When the scandium–carbon complex (Sc_Zr–C_O) in monoclinic zirconia (charge +1, spin 1, on the O site with 3 Zr at a mean 2.09 Å, about C1 symmetry, nucleus: Zr with 6 O at 2.04 to 2.33 Å and 1 C at 2.46 Å, 2.46 Å from the atom with the most spin) is calculated with HSE (remark: the isotropic part is numerically unsure by about 3 MHz; the isotropic part lacks core polarization), the ⁹¹Zr isotropic hyperfine coupling constant is -29.0 MHz.
When Ga on Hf's site next to W on Hf's site in HfZrO4 [Pc] (polar orthorhombic phase, Hf and Zr in alternate (001) planes, charge -1, spin 1, about C1 symmetry, nucleus: Zr with 7 O at 2.02 to 2.31 Å, 3.41 Å from the atom with the most spin) is calculated with PBEsol on HSE06 geometries (remark: hardly checked against measurements for such a metal; the isotropic part is numerically unsure by about 3 MHz; the isotropic part lacks core polarization), the ⁹¹Zr isotropic hyperfine coupling constant is -6.27 MHz.
We ran PBEsol on HSE06 geometries on the oxygen–zirconium complex (Oᵢ–Zr_Hf) in hafnium oxide (HfO₂) [Pca2₁, No. 29] (charge -1, spin 1/2, about C1 symmetry, nucleus: Zr with 8 O at 2.05 to 2.32 Å, part of the defect, 4.3 Å from the atom with the most spin) (remark: this charge is never the stable one; the isotropic part is numerically unsure by about 3 MHz; the electron may be partly the host's own; the isotropic part lacks core polarization) and found that its ⁹¹Zr isotropic hyperfine coupling constant is -5.63 MHz.
When F on O's site next to a vacancy of O in ZrSiO4 [I41/amd] (charge -2, spin 1/2, about Cs symmetry, nucleus: Zr with 7 O at 2.23 to 2.79 Å and 1 Si at 2.52 Å, with the most spin) is calculated with DD-PBE0 on HSE06 geometries (remark: hardly checked against measurements for such a metal; much of the isotropic part may be the PAW potential's error; the isotropic part is numerically unsure by about 3 MHz; the orbital term is left out, and may be large; the isotropic part lacks core polarization), the ⁹¹Zr isotropic hyperfine coupling constant is 95.6 MHz.
We ran HSE on S on O's site next to Zr on Si's site in alpha-quartz SiO2 [P3221] (charge +1, spin 1/2, about C1 symmetry, nucleus: Zr with 5 O at 1.90 to 2.57 Å and 1 S at 2.75 Å, part of the defect, 2.75 Å from the atom with the most spin) (remark: the isotropic part is numerically unsure by about 3 MHz; the isotropic part lacks core polarization) and found that its ⁹¹Zr isotropic hyperfine coupling constant is 11.2 MHz.